AlN: AlN with 1 Ge, 1 O and 1 H added, and 1 Al and 2 N removed, structure 623bf2 | PBEsol | energy relative to the initial configuration -2.68 eV
trigonal NiTiNbSe6 in P3m1 | r2SCAN+rVV10 (remark: the magnetic order is undecided) | highest magnetic moment on any atom 0.08 μB | μ_0M 0.01 T | Fermi-level spin polarization magnitude 10 % | energy of the lowest non-ferromagnetic order relative to the ferromagnetic state 0.5 meV per magnetic atom
Cu2Cd Laves phase in P63/mmc, (10-10) facet | RPBE (remark: relaxed again to a volume 9% larger than its try's) | RPBE-calculated hydrogen adsorption energy ΔE_H* -0.05 eV | CH3 adsorption energy (RPBE) 1.01 eV | RPBE adsorption energy of H relative to that of CH3 -1.06 eV
tetragonal LiSiBO4 in I-4 | GW (G0W0@r2SCAN) | calculated E_gap 10.29 eV